Computed values

r²SCAN+rVV10 predicts that the reaction SiH2Cl2(g) → SiHCl2* + H* (dissociative adsorption) at the two atoms of one dimer (bare Ge and bare Ge) on clean Si(001)-2×1 with its top two layers of Ge (2.36 nm² cell) has a R(Si-Ge) in the transition-state geometry, new bond of 2.60 Å, a R(H-Ge) in the transition-state geometry, new bond of 1.70 Å, a d(Si–H) at the TS (bond cleaved) of 1.72 Å and a lower bound on the magnitude of the imaginary frequency at the transition state of 96 1/cm.
r²SCAN+rVV10 gives the reaction SiCl2(g) + H* → SiHCl2* (insertion in a surface bond) at a surface Ge atom on H-covered Ge(110) (1.36 nm² cell) a R(Si-Ge) in the transition-state geometry, new bond of 2.46 Å, a R(Si-H) in the transition-state geometry, new bond of 1.66 Å, a d(Ge–H) at the TS (bond cleaved) of 1.93 Å and a lower bound on the magnitude of the imaginary frequency at the transition state of 368 1/cm.